With DFT (PBEsol), we obtain for the ordered Ga0.5Al0.5Sb(11-20) surface (R3m, no. 160) (4.3-Å-thick slab) an E_vac − E_VBM of 4.99 eV. With WC, we obtain for TiBiRu2O6 (R3) a net magnetization of 0.09 Bohr magnetons per atom. Calculations on C5 Hf2 Nb1 Ta2 (Cm, no. 8) with r2SCAN+SOC yield a DOS within ~0.4 eV of E_F of 0.258 states/eV per atom. With DFT (r2SCAN), we obtain for a neutral S-on-Pd antisite defect in a sheet of palladium disulfide (24-atom host supercell, S-rich regime) a ΔE_f of 1.16 eV.